Crystal  Space group  Method  Result
CuCo2O4  Cm, no. 8  r2SCAN meta-GGA  ΘCW -143 K
Cs2LiCrH6  P-3m1, no. 164  r2SCAN meta-GGA  electron effective mass m* 1.20 m₀
Y2Au5F21  P2/c, no. 13  r2SCAN meta-GGA  number of electrons in occupied 4d states per Y atom 0.9; yttrium 4d band centre (filled states only, valence band top at zero) -3.79 eV; number of electrons in occupied 5d states per Au atom 8.6; gold 5d band centre (filled states only, valence band top at zero) -2.72 eV; number of electrons in occupied 2p states per F atom 5.5; fluorine 2p band centre (filled states only, valence band top at zero) -2.83 eV
LiPuOTe  P4/nmm, no. 129  HSE06 hybrid DFT  calculated bandgap energy 2.32 eV